Calculated properties

- C12H12Cl4Cu2N6 [C2/c]: r²SCAN+rVV10 C11 60.2 GPa, C12 19.3 GPa, C13 7.3 GPa, C22 12.8 GPa, C23 9.9 GPa, C33 40.5 GPa
- Cu2ZnZrS4 [I-42m]: DFT (r2SCAN) C11 98.2 GPa, C12 78.0 GPa, C13 68.0 GPa, C33 93.4 GPa, C44 21.3 GPa, C66 30.6 GPa
- PCl5 [C2/m]: r²SCAN+rVV10 C44 7.9 GPa, C55 8.9 GPa, C66 6.2 GPa, C15 -3.8 GPa, C25 6.2 GPa, C35 1.8 GPa
- SrAg2Al10 [Fmmm]: DFT (r2SCAN) C11 129 GPa, C12 52.1 GPa, C13 58.1 GPa, C22 131 GPa, C23 56.8 GPa, C33 101 GPa